Calculations on FeCo<sub>2</sub>Ni<sub>9</sub> [#123] with GGA-PBEsol yield a bulk modulus K of 234 GPa.
With SevenNet-l3i5 (machine-learned potential), we obtain for Al<sub>2</sub>B<sub>4</sub>PAs<sub>5</sub> [#8] a bulk modulus K of 92 GPa.